DFT results

Bi2GeS4 in R-3m, (0001) surface by r2SCAN+rVV10 => surface energy 0.14 J/m2
Pr₆SiP₄ in Cmcm, no. 63 by r2SCAN+rVV10 => rigidity modulus 38 GPa, elastic modulus 98 GPa
TaNb2W2 in Cmcm, dilute La solute by r2SCAN meta-GGA => solution energy of La relative to its pure element 2.81 eV, La solution enthalpy at saturation 2.81 eV, ΔV_rel(La) 9.6 Å^3
Sm₂As₄O₉ in P1̄, no. 2 by PBE0 (remark: 4f levels left out) => theoretical direct band gap 5.39 eV